DFT results

[r²SCAN+rVV10 on rev-vdW-DF2 geometries] adsorbate-free Pt(111) surface, ordered monolayer of the thiol C11H25NS (R-SH → RS* + ½ H2, R = 11-aminoundecyl), grafting density 5 molecules/nm², 1 per simulation cell (remark: not checked against measurements): monolayer formation energy per molecule from the uncoated substrate and the vapor (negative values favorable) = -2.54 eV, substrate workfunction (WF) before SAM deposition = 5.84 eV
[r²SCAN+rVV10 on rev-vdW-DF2 geometries] bare (100)-oriented TiN surface, ordered monolayer of the sulfonic acid C8H18O3S (R-SO3H → RSO3* + ½ H2, R = octyl), grafting density 3.2 molecules/nm², 2 per simulation cell (remark: not checked against measurements): monolayer formation energy per molecule from the uncoated substrate and the vapor (negative values favorable) = -3.58 eV, substrate workfunction (WF) before SAM deposition = 2.79 eV